Calculated properties

Formula	Space group	Theory	Electric field gradient (EFG) Vzz at potassium nuclei [×10²¹ V/m²]	K quadrupolar asymmetry parameter ηQ	Absolute value of the nuclear quadrupole coupling constant of potassium [MHz]	Highest-frequency K NQR line [MHz]	Electric field gradient (EFG) Vzz at cadmium nuclei [×10²¹ V/m²]	Cd quadrupolar asymmetry parameter ηQ
trigonal KCdPaCl₆	P3̄1c, #163	r2SCAN+rVV10	0.82	0.00	1.19	0.595	2.20	0.00